First-principles data

At the DFT-r2SCAN level, the (100) surface of SrIr2Si2 [I4/mmm] (8.2 Å film) shows an electronic DOS in a window of about ±0.2 eV centered on the Fermi energy of 0.354 states/eV per atom.
At the DFT (LDA) level, Nb substituting for W in BaWO4 [C2/c] (1 in 4) (remark: doubtful: it includes the strain energy of another functional's geometry) shows a substitution energy of 1.41 eV.
According to DFT (LDA), In substituting for Al (In_Al) in rhombohedral BiRu₂AlO₆ [R3] (on 1 of 4 sublattice sites) has an electronic DOS in a window of about ±0.4 eV centered on the Fermi energy of 0.630 states/eV per atom, a spin polarisation of the electronic states near the Fermi level of -24.63 %, a total magnetization of the cell of 6.262 Bohr magnetons and a maximum site-projected spin moment of 0.649 Bohr magnetons.
According to DFT-PBEsol, the (100) facet of tetragonal SrMg₂Rh₂ [P4/mbm] (7.8 Å thick layer) has a work function of 3.84 eV.
According to PBEsol+DMFT, Pd substituting for Ca (site 1 of 2) in Ca3V2O8 [C2/m] (1 in 12) has a largest screened d-shell local moment in the paramagnetic phase of 1.666 Bohr magnetons and a max. d-shell μ_inst of 1.759 Bohr magnetons.
At the mBEEF level, the (11-20) surface of SrRuOsO6 [P312] (10.5 Å film) (remark: doubtful) shows an ionization potential (IP) of 5.19 eV.
At the WC level, tetragonal ordered AlSb₀.₅P₀.₅ [I4̄2d] (remark: doubtful: it includes the strain energy of another functional's geometry) shows a ΔH_f of -0.23 eV per atom.
At the DFT-HSE06 level, the (001) facet of monoclinic ScIrO₄ [P2₁/c] (7.0 Å thick layer) shows a computed electronic band gap of 0.55 eV.